[r2SCAN meta-GGA] LaYH6O6 [P-6, no. 174], (0001) in-plane biaxial strain of +1.2%: lattice strain Δd/d0 of the (0001) planes = -0.807 %
[SCAN] Au2Ta2P3Cl3 [Amm2, no. 38] (remark: doubtful: it includes the strain energy of another functional's geometry): ΔHf = -0.43 eV atom⁻¹
[mBJ] CaCrO4 [I41/amd], -0.75% biaxial strain in the (001) plane: conduction-band effective mass = 2.28 m₀
[DFT (PBE)] titanium vanadium molybdenum nitride Ti2VMoN4 [Cm, no. 8]: density of states within about 0.2 eV of the Fermi energy = 0.481 states/eV per atom